First-principles data

Calculations on CaFeF5 (P21/c) with r²SCAN+U yield an average atomic basin volume of calcium from Bader analysis of 11.8 Å^3, an average atomic basin volume of iron from Bader analysis of 7.2 Å^3 and an average atomic basin volume of fluorine from Bader analysis of 15.9 Å^3.

Calculations on BiZnIn₂O₆ (bismuth zinc indium oxide) (R3) with r²SCAN shifted to the HSE06 gap yield a theoretical onset–gap separation (E_onset − E_gap) of 0.37 eV, a direct absorption edge (α = 10 μm⁻¹) of 1.17 eV, an optical absorption coefficient for vertical transitions at a wavelength of 589 nm of 0.17 per μm and an ideal solar cell efficiency η (thickness L = 0.5 μm, direct absorption) of 14.6 %.

With r2SCAN, we obtain for ordered Mg₀.₅Hg₀.₅Se (P-4m2) an Eg (r2SCAN, no SOC) of 1.07 eV.

With r2SCAN, we obtain for V3NiPt4 (Pmmm) a bulk modulus K of 217 GPa.

With r²SCAN+rVV10, we obtain for NaBiSnS₃ (sodium bismuth tin sulfide) (P2₁/m) a dNN(Sn–S) of 2.63 Å, a dNN(Bi–S) of 2.79 Å and a dNN(Na–S) of 2.89 Å.

With r²SCAN+rVV10 shifted to the HSE06 gap, we obtain for RbNaHfCl₆ (rubidium sodium hafnium chloride) (P-31c) a direct absorption edge (α = 1 μm⁻¹) of 5.84 eV, a theoretical onset–gap separation (E_onset − E_gap) of 0.03 eV, a direct absorption edge (α = 10 μm⁻¹) of 5.93 eV, an optical absorption coefficient for vertical transitions at a wavelength of 589 nm of 0.00 per μm and an ideal solar cell efficiency η (thickness L = 0.5 μm, direct absorption) of 0.0 %.

With r²SCAN+rVV10 shifted to the HSE06 gap, we obtain for H₂TeO₄ (Pc) a refractive index at 589 nm in a direction 13° from the a axis of 1.84, a real part of the refractive index for E ∥ b at 589 nm of 1.85 and a refractive index (589 nm, 11° from c) of 1.89.

Calculations on C₁₀H₁₄Br₂Ru (P-1) with r²SCAN+rVV10 yield a theoretical bandgap of 2.36 eV.

With r²SCAN+U, we obtain for CsNaFeO₃ (cesium sodium iron oxide) (Cmcm) an average atomic basin volume of cesium from Bader analysis of 30.3 Å^3, an average atomic basin volume of sodium from Bader analysis of 8.4 Å^3, an average atomic basin volume of iron from Bader analysis of 7.9 Å^3 and an average atomic basin volume of oxygen from Bader analysis of 15.0 Å^3.

Calculations on C₄H₁₁NO₄ (P2₁) with r²SCAN+rVV10 yield an average atomic basin volume of carbon from Bader analysis of 6.6 Å^3, an average atomic basin volume of hydrogen from Bader analysis of 3.9 Å^3, an average atomic basin volume of oxygen from Bader analysis of 16.3 Å^3 and an average atomic basin volume of nitrogen from Bader analysis of 12.9 Å^3.

Calculations on the La-Pd-Au compound La₃PdAu₂ (Cmmm) with r2SCAN yield an Im ε_inter at ħω = 0.5 eV of 43, an Im ε_inter at ħω = 0.75 eV of 23, an Im ε_inter at ħω = 1 eV of 16, an Im ε_inter at ħω = 1.25 eV of 14, an Im ε_inter at ħω = 1.5 eV of 12 and an Im ε_inter at ħω = 2 eV of 16.

Calculations on K₅NaCl₆ (potassium sodium chloride) (C2/m) with HSE06 yield a theoretical minimum direct energy gap of 6.53 eV and a theoretical band-gap energy (incl. SOC) of 6.49 eV.

With r²SCAN+rVV10 shifted to the HSE06 gap, we obtain for K₆OTe₂ (P-3m1) a theoretical onset–gap separation (E_onset − E_gap) of 0.05 eV, a direct absorption edge (α = 10 μm⁻¹) of 3.50 eV, an optical absorption coefficient for vertical transitions at a wavelength of 589 nm of 0.00 per μm and an ideal solar cell efficiency η (thickness L = 0.5 μm, direct absorption) of 8.2 %.

Calculations on the Pd-In-Bi compound Pd₃In₂Bi₂ (R-3m) with r²SCAN+rVV10 yield an Im ε_inter at ħω = 3 eV of 13 and an Im ε_inter at ħω = 5 eV of 8.1.

Calculations on the La-Rh-Pt compound La₃Rh₇Pt₂ (R-3m) with r2SCAN yield a theoretical band-gap energy (incl. SOC) of 0.00 eV.

Calculations on LaMgFe₂O₆ (lanthanum magnesium iron oxide) (P1) with r²SCAN+U yield an effective density of states in the valence band at room temperature of 3.8e+19 cm^-3, a spacing between the uppermost valence band and the next one of like spin of 0.07 eV and a ΔE to VB top of opposite spin of 0.19 eV.